Computed values

At the r2SCAN+SOC level, Ag at the Pd position (site 1 of 7) in AsPd14Zn (Amm2, No. 38) (1/28 substitution) shows an average DOS within approximately ±0.4 eV of the Fermi level of 0.981 states/eV per atom.
At the r²SCAN level, AgAlBaH6 (F-43m, No. 216) shows an average DOS within approximately ±0.4 eV of the Fermi level of 0.041 states/eV per atom.
According to optB88-vdW, Tl at the Al position in AlPd3Pt4 (C2/m, No. 12) (1/4 substitution) has an average DOS within approximately ±0.4 eV of the Fermi level of 0.994 states/eV per atom.
According to r²SCAN, Mo8Ru (I4/mmm, No. 139) has an average DOS within approximately ±0.4 eV of the Fermi level of 0.798 states/eV per atom.
According to r²SCAN, a neutral Zn interstitial in Y4Au3Zn (Pmm2) (32-atom cell) has an average DOS within approximately ±0.4 eV of the Fermi level of 0.721 states/eV per atom.
According to GGA-PBEsol, Ca at the Y position in Al3Cu2Y (P6/mmm, No. 191) (1/6 substitution) has an average DOS within approximately ±0.4 eV of the Fermi level of 0.272 states/eV per atom.
At the LDA level, N at the O position (4-fold site) in Ba2NaO9Ta3 (P-3m1, No. 164) (1/18 substitution) shows an average DOS within approximately ±0.4 eV of the Fermi level of 0.172 states/eV per atom.
According to rVV10, P at the S position (site 2 of 3) in NbS3Se5W3 (Pm, No. 6) (1/6 substitution) has an average DOS within approximately ±0.4 eV of the Fermi level of 0.424 states/eV per atom.